{"compound": "IrLa6O14Rh", "space_group": "C2/m", "method": "DFT-LDA", "remark": "doubtful: it includes the strain energy of another functional's geometry", "formation energy referenced to the Cmcm phases of La3IrO7 and La3RhO7 [meV per atom]": -2.615}